{"compound": "RuIn₃", "space_group": "P4₂/mnm", "method": "r2SCAN", "formation energy [eV/atom]": -0.24}